First-principles data

Compound  Symmetry  System  Method  Remark  Result
W3Mo2  R-3m  (0001) surface, 13.6 Å film  WC  -  density of states within about 0.2 eV of the Fermi level 0.629 states/eV per atom
FeCo4Ni2  R3m  (11-20) surface, 6.1 Å film  r2SCAN  -  density of states within about 0.2 eV of the Fermi level 0.805 states/eV per atom; spin polarisation near the Fermi level -68.69 %; largest spin moment on one atom 3.224 μB
Co3 Ni2 Pt3  Immm  (100) surface, t_film = 9.1 Å  HSE06  doubtful: the cells may be in different spin or electronic states, so their differences needn't come from the stated change  density of states within about 0.2 eV of the Fermi level 0.264 states/eV per atom; spin polarisation near the Fermi level -6.81 %; largest spin moment on one atom 2.450 μB
Bi1 Ni1 Te1  P3m1  (112̄0) surface, t_film = 16.0 Å  r2SCAN  -  density of states within about 0.2 eV of the Fermi level 0.433 states/eV per atom
Al1 Mg1 Sc1 Y1  F4̄3m  -  OFR2  -  density of states within about 0.2 eV of the Fermi level 0.632 states/eV per atom; mean Fermi velocity 3.364 10⁵ m/s
Ca3Mg4  P63/m  (0001) surface, 10.9 Å film  HSE06  doubtful  density of states within about 0.2 eV of the Fermi level 0.709 states/eV per atom
Ag1 Au1 Ga1 Sc1  F4̄3m  (110) surface, t_film = 4.6 Å  PBEsol  -  density of states within about 0.2 eV of the Fermi level 0.517 states/eV per atom
Mg1 Rh1 Sc1 Zn1  F4̄3m  (110) surface, t_film = 11.3 Å  r2SCAN  -  density of states within about 0.2 eV of the Fermi level 0.664 states/eV per atom
Al3 Co2 Ni1  P3m1  (112̄0) surface, t_film = 6.7 Å  PBEsol  -  density of states within about 0.2 eV of the Fermi level 0.855 states/eV per atom; spin polarisation near the Fermi level -35.67 %; largest spin moment on one atom 1.593 μB
BaCuSn3  I4mm  -  vdW-DF2  -  density of states within about 0.2 eV of the Fermi level 0.277 states/eV per atom
Ir8 Rh1  I4/mmm  -  optB88-vdW  -  density of states within about 0.2 eV of the Fermi level 0.939 states/eV per atom
Ga6 Y1  P4/nbm  (101) surface, t_film = 11.6 Å  HSE06  doubtful  density of states within about 0.2 eV of the Fermi level 0.225 states/eV per atom
BaMgGa3  -  (100) film, about 14 Å thick  PBEsol  -  density of states within about 0.2 eV of the Fermi level 0.456 states/eV per atom
MgMo4Ir5  P4/mmm  (101) surface, 11.0 Å film  LDA  -  density of states within about 0.2 eV of the Fermi level 0.805 states/eV per atom
Ni7 Pd3  C2/m  (100) surface, t_film = 19.1 Å  r2SCAN  -  density of states within about 0.2 eV of the Fermi level 1.116 states/eV per atom; spin polarisation near the Fermi level -77.86 %; largest spin moment on one atom 1.048 μB
Ge1 La1 Ta1  P4/nmm  (100) surface, t_film = 6.1 Å  r2SCAN  -  density of states within about 0.2 eV of the Fermi level 1.082 states/eV per atom
Tl6SePo2  C2/m  (100) surface, 8.9 Å film  PBEsol  -  density of states within about 0.2 eV of the Fermi level 0.106 states/eV per atom
C2 N2 Nb1 Ta3  P6̄m2  (112̄0) surface, t_film = 6.0 Å  N12  -  density of states within about 0.2 eV of the Fermi level 0.637 states/eV per atom
Fe9PtPd2  P-3m1  (0001) surface, 12.7 Å film  r2SCAN  -  density of states within about 0.2 eV of the Fermi level 1.025 states/eV per atom; spin polarisation near the Fermi level -71.80 %; largest spin moment on one atom 3.060 μB
V4Mo  R-3m  (0001) surface, 4.3 Å film  LDA  -  density of states within about 0.2 eV of the Fermi level 1.161 states/eV per atom
WTi2VC4  R3m  (11-20) surface, 4.5 Å film  PBEsol  -  density of states within about 0.2 eV of the Fermi level 0.633 states/eV per atom
In1 Mg5  Amm2  -  HSE03  -  density of states within about 0.2 eV of the Fermi level 0.396 states/eV per atom
Al2 As1 P1  R3̄m  (112̄0) surface, t_film = 5.4 Å  LDA  -  density of states within about 0.2 eV of the Fermi level 0.363 states/eV per atom
FeCo3Ga2  P4/mmm  (101) surface, 10.8 Å film  PBEsol  -  density of states within about 0.2 eV of the Fermi level 0.577 states/eV per atom; spin polarisation near the Fermi level -13.04 %; largest spin moment on one atom 2.778 μB
Au1 Ca1 Sb1  P6₃mc  -  r2SCAN  -  density of states within about 0.2 eV of the Fermi level 0.053 states/eV per atom; shear modulus (Hill average) 29.08 GPa; Young's modulus (Hill average) 73.09 GPa; elastic constant C11 139.0 GPa; elastic constant C12 73.15 GPa; elastic constant C13 22.27 GPa
NiAu5Cu6  Cmmm  (010) surface, 11.7 Å film  HSE06  doubtful  density of states within about 0.2 eV of the Fermi level 0.178 states/eV per atom
Ag1 Ca6 Ga5  Cmmm  (100) surface, t_film = 7.7 Å  LDA  doubtful: the cells may differ in a second way, such as a distortion that only some of them made, so their differences needn't come from the stated change  density of states within about 0.2 eV of the Fermi level 0.674 states/eV per atom
Al1 Pd2 Sr1 Zn1  I4̄m2  (100) surface, t_film = 4.2 Å  r²SCAN+D3(BJ)-ATM  -  density of states within about 0.2 eV of the Fermi level 0.309 states/eV per atom
MnNi3  P63/mmc  (0001) surface, 8.1 Å film  HISS  -  density of states within about 0.2 eV of the Fermi level 0.275 states/eV per atom; spin polarisation near the Fermi level -16.00 %; largest spin moment on one atom 4.353 μB
Mg1 Sc4 Y5  P4/mmm  (110) surface, t_film = 4.9 Å  r2SCAN  -  density of states within about 0.2 eV of the Fermi level 2.410 states/eV per atom
AgCu9  Pmmm  -  HSE06  -  density of states within about 0.2 eV of the Fermi level 0.209 states/eV per atom
Al1 Au2 Hf1  P6₃/mmc  (101̄0) surface, t_film = 7.6 Å  HSE06  doubtful  density of states within about 0.2 eV of the Fermi level 0.424 states/eV per atom